Relaxed structures from a DFT study of these cases:
- H2 adsorbed on AlN(0001), with NH2 on three in four of the top Al atoms and NH3 on the rest, carrying the product of Mo(C6H6)2 → Mo(C6H6)* + C6H6
- the reaction Mo(C6H6)* + H2 → Mo(H2)* + C6H6 (with the co-reactant's H-H bond parted) on AlN(0001), with NH2 on three in four of the top Al atoms and NH3 on the rest, carrying the product of Mo(C6H6)2 → Mo(C6H6)* + C6H6
- the reaction Mo(C6H6)* + H2 → MoH(C6H6·H)* on AlN(0001), with NH2 on three in four of the top Al atoms and NH3 on the rest, carrying the product of Mo(C6H6)2 → Mo(C6H6)* + C6H6

They can include metastable forms and reference structures, such as a clean host or a free molecule. Learned potentials proposed many of the starting structures, and made any amorphous part.

A slab (Al48C6H42MoN60), relaxed in r2SCAN+rVV10 with the first 57 atoms held:
157
Lattice="10.7517 0 0 -5.3759 9.3113 0 0 0 30" pbc="T T F"
H 1.787 0.009 6
H -0.886 1.552 6
H 1.786 3.095 6
H 7.163 3.113 6
H 4.49 4.656 6
H 1.787 6.216 6
H 7.163 6.199 6
H -0.885 7.759 6
H 1.787 9.303 6
N 7.169 0.002 7.022
N 4.48 1.552 7.023
N 9.854 1.552 7.022
N 1.793 3.106 7.022
N 7.169 3.103 7.022
N -0.896 4.656 7.023
N 4.478 4.656 7.022
N -3.583 6.209 7.023
N 1.793 6.206 7.022
N -0.897 7.76 7.023
N 4.48 7.759 7.023
N -3.583 9.31 7.023
Al 3.621 0.063 7.587
Al 0.896 1.552 7.617
Al 6.199 1.552 7.587
Al 3.62 3.041 7.587
Al -1.755 3.167 7.587
Al 0.823 4.656 7.587
Al 6.272 4.656 7.617
Al -1.755 6.144 7.587
Al 3.62 6.271 7.587
Al 0.896 7.76 7.617
Al 6.199 7.759 7.587
Al 3.621 9.248 7.587
N 3.584 0 9.482
N 8.96 0 9.482
N 0.896 1.552 9.482
N 6.272 1.552 9.482
N -1.792 3.104 9.482
N 3.584 3.104 9.482
N 0.896 4.656 9.482
N 6.272 4.656 9.482
N -1.792 6.207 9.482
N 3.584 6.207 9.482
N -4.48 7.759 9.482
N 0.896 7.759 9.482
Al 1.792 0 10.07
Al 7.168 0 10.07
Al -0.896 1.552 10.07
Al 4.48 1.552 10.07
Al 1.792 3.104 10.07
Al 7.168 3.104 10.07
Al -0.896 4.656 10.07
Al 4.48 4.656 10.07
Al -3.584 6.207 10.07
Al 1.792 6.207 10.07
Al -0.896 7.759 10.07
Al 4.48 7.759 10.07
N 1.791 0.002 11.961
N -0.892 1.552 11.963
N 4.476 1.551 11.969
N 1.791 3.102 11.961
N 7.163 3.111 11.964
N -0.894 4.66 11.971
N 4.481 4.655 11.967
N 1.792 6.21 11.964
N 7.166 6.205 11.966
N -0.894 7.76 11.962
N 4.483 7.755 11.973
N 1.789 9.306 11.964
Al 8.96 -0.001 12.542
Al 6.271 1.552 12.542
Al 8.958 3.105 12.541
Al 0.903 1.552 12.567
Al 3.579 3.106 12.562
Al 0.904 4.655 12.556
Al 6.267 4.661 12.574
Al -1.794 6.216 12.559
Al 3.58 6.201 12.562
Al -4.47 7.762 12.56
Al 0.892 7.754 12.57
Al -1.795 9.306 12.559
N 0.899 1.555 14.449
N 6.273 1.552 14.435
N -1.795 3.108 14.436
N 3.587 9.308 14.439
N 3.577 3.099 14.461
N 0.9 4.657 14.454
N 6.265 4.661 14.468
N -1.794 6.213 14.458
N 3.58 6.206 14.466
N -4.47 7.766 14.461
N 0.891 7.754 14.457
N -1.796 9.308 14.454
Al 7.171 0.005 15.02
Al 4.487 1.543 14.973
Al 9.848 1.556 15.016
Al 7.169 3.096 15.031
Al -0.897 4.653 14.953
Al 4.484 7.766 14.966
Al 1.79 0.016 15.076
Al 1.781 3.103 15.075
Al 4.478 4.647 15.074
Al 1.783 6.213 15.068
Al 7.165 6.205 15.068
Al -0.894 7.769 15.082
N 7.21 0.021 16.89
N 1.851 0.127 16.941
N 4.484 1.617 16.927
N 9.798 1.561 16.885
N 7.195 3.077 16.902
N 1.645 3.162 16.921
N 4.445 4.512 16.932
N -0.896 4.785 16.92
N 1.628 6.207 16.941
N 7.066 6.286 16.945
N 4.529 7.602 16.941
N -0.921 7.91 16.922
H 0.01 5.258 17.142
H 5.484 7.207 17.139
H 10.232 0.693 17.176
H 3.653 1.101 17.249
H -0.229 2.228 17.17
H 4.403 2.617 17.172
H 6.277 3.349 17.249
H 7.791 3.825 17.228
H -1.641 5.431 17.182
H 3.864 6.862 17.168
H 2.45 8.59 17.196
H 0.916 8.997 17.196
H 3.544 4.285 17.337
H 1.307 0.866 17.362
H 5.307 1.278 17.434
H 1.478 4.035 17.395
H -2.953 6.827 17.392
H 1.388 7.072 17.402
H -1.638 8.478 17.352
H -0.99 3.946 17.499
H 6.909 5.464 17.51
H 2.309 5.742 17.526
H -3.689 8.612 17.5
H 2.103 2.543 17.573
H 4.963 5.077 17.587
H -0.54 7.287 17.615
H 4.336 8.371 17.591
Mo 8.051 1.551 18.36
C 7.373 0.305 20.024
H -0.197 1.605 19.957
C 9.469 1.579 20.025
C 7.317 2.756 20.026
H 6.751 3.685 19.964
H 1.475 8.664 19.958
C 8.803 0.315 20.062
H 5.528 1.489 20.091
C 6.613 1.514 20.061
C 8.745 2.811 20.063
H -1.485 3.763 20.112
H 3.99 8.7 20.123

A slab (Al48H38MoN60, net moment 3.3 μB), relaxed in r2SCAN+rVV10 with the first 57 atoms held:
147
Lattice="10.7517 0 0 -5.3759 9.3113 0 0 0 30" pbc="T T F"
H 1.787 0.009 6
H -0.886 1.552 6
H 1.786 3.095 6
H 7.163 3.113 6
H 4.49 4.656 6
H 1.787 6.216 6
H 7.163 6.199 6
H -0.885 7.759 6
H 1.787 9.303 6
N 7.169 0.002 7.022
N 4.48 1.552 7.023
N 9.854 1.552 7.022
N 1.793 3.106 7.022
N 7.169 3.103 7.022
N -0.896 4.656 7.023
N 4.478 4.656 7.022
N -3.583 6.209 7.023
N 1.793 6.206 7.022
N -0.897 7.76 7.023
N 4.48 7.759 7.023
N -3.583 9.31 7.023
Al 3.621 0.063 7.587
Al 0.896 1.552 7.617
Al 6.199 1.552 7.587
Al 3.62 3.041 7.587
Al -1.755 3.167 7.587
Al 0.823 4.656 7.587
Al 6.272 4.656 7.617
Al -1.755 6.144 7.587
Al 3.62 6.271 7.587
Al 0.896 7.76 7.617
Al 6.199 7.759 7.587
Al 3.621 9.248 7.587
N 3.584 0 9.482
N 8.96 0 9.482
N 0.896 1.552 9.482
N 6.272 1.552 9.482
N -1.792 3.104 9.482
N 3.584 3.104 9.482
N 0.896 4.656 9.482
N 6.272 4.656 9.482
N -1.792 6.207 9.482
N 3.584 6.207 9.482
N -4.48 7.759 9.482
N 0.896 7.759 9.482
Al 1.792 0 10.07
Al 7.168 0 10.07
Al -0.896 1.552 10.07
Al 4.48 1.552 10.07
Al 1.792 3.104 10.07
Al 7.168 3.104 10.07
Al -0.896 4.656 10.07
Al 4.48 4.656 10.07
Al -3.584 6.207 10.07
Al 1.792 6.207 10.07
Al -0.896 7.759 10.07
Al 4.48 7.759 10.07
N 1.791 -0.001 11.957
N -0.891 1.551 11.963
N 4.477 1.552 11.968
N 1.792 3.104 11.955
N 7.163 3.112 11.962
N -0.895 4.658 11.965
N 4.483 4.658 11.962
N -3.584 6.206 11.965
N 1.791 6.209 11.958
N -0.894 7.757 11.957
N 4.481 7.755 11.968
N 1.789 9.308 11.96
Al 6.274 1.555 12.548
Al -1.794 3.107 12.548
Al 3.583 9.307 12.546
Al 0.907 1.553 12.562
Al 3.579 3.111 12.558
Al 0.901 4.656 12.562
Al 6.269 4.663 12.579
Al -1.792 6.211 12.567
Al 3.578 6.202 12.565
Al -4.475 7.76 12.566
Al 0.892 7.753 12.568
Al -1.795 9.302 12.555
N 0.912 1.555 14.44
N 6.273 1.557 14.445
N 8.956 3.103 14.442
N 0.89 7.756 14.446
N -1.795 9.306 14.447
N 3.581 9.305 14.441
N 3.582 3.11 14.45
N 0.898 4.656 14.453
N 6.269 4.666 14.47
N -1.786 6.207 14.463
N 3.575 6.204 14.462
N -4.48 7.764 14.465
Al 7.165 0.001 15.027
Al -0.891 1.549 14.994
Al 4.48 1.552 14.953
Al 7.17 3.105 15.048
Al -0.892 4.643 14.996
Al 4.471 7.76 14.991
Al 1.792 0.012 15.068
Al 1.787 3.108 15.078
Al 4.482 4.657 15.077
Al -3.578 6.208 15.081
Al 1.779 6.216 15.078
Al -0.891 7.766 15.076
N 7.153 0.034 16.895
N 1.892 0.141 16.936
N -0.862 1.522 16.855
N 4.355 1.611 16.909
N 7.166 3.103 16.928
N 1.689 3.204 16.913
N -0.936 4.71 16.945
N 4.445 4.757 16.944
N -3.456 6.187 16.932
N 1.645 6.216 16.936
N -0.876 7.917 16.917
N 4.585 7.647 16.959
H 3.484 1.068 17.126
H 10.258 0.637 17.178
H -0.147 2.194 17.152
H 4.19 2.58 17.186
H -0.071 5.196 17.233
H -1.75 5.296 17.182
H 4.395 6.64 17.163
H 5.576 7.771 17.169
H 2.34 8.581 17.249
H 0.834 9.036 17.16
H 6.216 2.983 17.256
H 7.409 4.034 17.262
H -2.789 6.825 17.348
H 1.286 0.786 17.421
H 1.507 4.096 17.35
H 3.61 4.391 17.388
H 1.318 7.067 17.368
H -1.551 8.494 17.393
H 5.119 1.244 17.477
H -1.049 3.875 17.539
H 5.228 4.556 17.549
H 2.431 5.908 17.492
H -3.441 8.619 17.506
H 2.014 2.564 17.618
H 6.569 5.993 17.604
H -0.543 7.229 17.573
H 4.086 8.234 17.655
Mo 8.182 1.564 18.247
H 8.963 0.079 18.972
H 9.027 2.918 19.066

A slab (Al48H38MoN60, net moment 4 μB), relaxed in r2SCAN+rVV10 with the first 57 atoms held:
147
Lattice="10.7517 0 0 -5.3759 9.3113 0 0 0 30" pbc="T T F"
H 1.787 0.009 6
H -0.886 1.552 6
H 1.786 3.095 6
H 7.163 3.113 6
H 4.49 4.656 6
H 1.787 6.216 6
H 7.163 6.199 6
H -0.885 7.759 6
H 1.787 9.303 6
N 7.169 0.002 7.022
N 4.48 1.552 7.023
N 9.854 1.552 7.022
N 1.793 3.106 7.022
N 7.169 3.103 7.022
N -0.896 4.656 7.023
N 4.478 4.656 7.022
N -3.583 6.209 7.023
N 1.793 6.206 7.022
N -0.897 7.76 7.023
N 4.48 7.759 7.023
N -3.583 9.31 7.023
Al 3.621 0.063 7.587
Al 0.896 1.552 7.617
Al 6.199 1.552 7.587
Al 3.62 3.04 7.587
Al -1.755 3.167 7.587
Al 0.823 4.656 7.587
Al 6.272 4.656 7.617
Al -1.755 6.144 7.587
Al 3.62 6.271 7.587
Al 0.896 7.76 7.617
Al 6.199 7.759 7.587
Al 3.621 9.248 7.587
N 3.584 0 9.482
N 8.96 0 9.482
N 0.896 1.552 9.482
N 6.272 1.552 9.482
N -1.792 3.104 9.482
N 3.584 3.104 9.482
N 0.896 4.656 9.482
N 6.272 4.656 9.482
N -1.792 6.208 9.482
N 3.584 6.208 9.482
N -4.48 7.759 9.482
N 0.896 7.759 9.482
Al 1.792 0 10.07
Al 7.168 0 10.07
Al -0.896 1.552 10.07
Al 4.48 1.552 10.07
Al 1.792 3.104 10.07
Al 7.168 3.104 10.07
Al -0.896 4.656 10.07
Al 4.48 4.656 10.07
Al -3.584 6.208 10.07
Al 1.792 6.208 10.07
Al -0.896 7.759 10.07
Al 4.48 7.759 10.07
N 1.791 0.001 11.961
N -0.89 1.553 11.961
N 4.476 1.552 11.967
N 1.792 3.101 11.958
N 7.165 3.112 11.962
N -0.895 4.657 11.967
N 4.482 4.657 11.963
N 1.792 6.208 11.955
N 7.166 6.207 11.964
N -0.897 7.76 11.955
N 4.482 7.755 11.969
N 1.79 9.308 11.963
Al 8.964 0 12.545
Al 6.271 1.557 12.544
Al 8.959 3.103 12.55
Al 0.904 1.552 12.572
Al 3.58 3.109 12.564
Al 0.904 4.655 12.557
Al 6.268 4.663 12.576
Al -1.793 6.213 12.56
Al 3.579 6.203 12.564
Al 0.89 7.75 12.558
Al -4.474 7.76 12.567
Al -1.795 9.306 12.56
N 6.271 1.56 14.438
N 8.958 3.1 14.446
N 0.902 4.656 14.447
N 0.885 7.749 14.433
N 3.588 9.31 14.44
N 3.584 -0.001 14.456
N 0.905 1.553 14.455
N 3.584 3.107 14.46
N 6.267 4.665 14.466
N -1.788 6.211 14.454
N 3.575 6.206 14.463
N -4.479 7.763 14.467
Al -0.894 1.549 15.034
Al 4.486 1.551 14.978
Al 7.169 3.105 15.042
Al -0.89 4.65 14.967
Al 4.472 7.762 14.991
Al 1.788 9.309 14.984
Al 1.793 0.01 15.077
Al 1.785 3.106 15.081
Al 4.482 4.659 15.077
Al -3.577 6.206 15.077
Al 1.779 6.216 15.073
Al -0.893 7.766 15.073
N 1.784 9.298 16.844
N 1.879 0.138 16.942
N 9.855 1.548 16.908
N 4.377 1.632 16.938
N 7.159 3.107 16.92
N 1.66 3.197 16.917
N -0.924 4.71 16.919
N 4.454 4.781 16.946
N -3.432 6.158 16.929
N 1.653 6.208 16.936
N -0.893 7.895 16.914
N 4.586 7.664 16.959
H 2.303 8.482 17.145
H 0.832 9.046 17.133
H 3.517 1.086 17.161
H -0.142 2.189 17.183
H 4.163 2.604 17.168
H 7.427 4.037 17.24
H -0.057 5.184 17.219
H -1.754 5.262 17.186
H 4.45 6.645 17.161
H 5.564 7.863 17.176
H 10.178 0.658 17.268
H 6.211 3.017 17.263
H 1.555 4.108 17.344
H -2.779 6.834 17.31
H 1.256 0.768 17.424
H -0.994 3.822 17.414
H 3.621 4.433 17.407
H 1.257 7.024 17.377
H -1.5 8.538 17.396
H 5.24 4.557 17.538
H 2.459 5.956 17.492
H -3.398 8.632 17.527
H 5.132 1.346 17.584
H 2.03 2.56 17.604
H 6.568 6.03 17.589
H -0.575 7.218 17.589
H 4.041 8.216 17.647
Mo 7.999 1.468 18.234
H 8.828 0.016 18.966
H 6.36 1.45 18.999
